[r²SCAN+rVV10] Ba8CuIn2 (C2/m): calculated density = 4.84 g/cm^3, ΔE vs. competing phases = 36 meV per atom, E_coh = 2.71 eV atom⁻¹, density of states at the Fermi level = 0.61 per eV per atom
[r2SCAN meta-GGA] AsCdGeP (I2_12_12_1), (211) slab: surface energy σ = 0.71 J m⁻²